| Formula | Symmetry | Case | Theory | Remark | Result | experimental value |
|---|---|---|---|---|---|---|
| InBSb2 | No. 156 | - | DFT (LDA) | - | density of states within about 0.2 eV of the Fermi level 0.228 states/eV per atom; mean Fermi velocity 5.051 10⁵ m/s | - |
| Hg2STe | No. 156 | +1% biaxial strain in the (0001) plane | PET-MAD-S 1.6 (machine-learned potential) | - | energy relative to the unstrained cell 1.341 meV/atom; mean in-plane stress, positive in tension 0.686 GPa | - |
| NaTiNBr | R3m | - | DFT (PBE) | doubtful: it includes the strain energy of another functional's geometry | energy of formation -1.00 eV per atom | - |
| orthorhombic perovskite BTO | - | - | DFT (PBEsol) | - | lowest optical phonon at the zone centre (negative if imaginary) -77.92 cm⁻¹; mean electronic relative permittivity 6.026; long-wavelength refractive index (mean over directions) 2.455 | refractive index 2.395 (orthorhombic, at 589 nm, least principal value); BaTiO3 (P4mm): electronic permittivity 5.8 (from n squared) |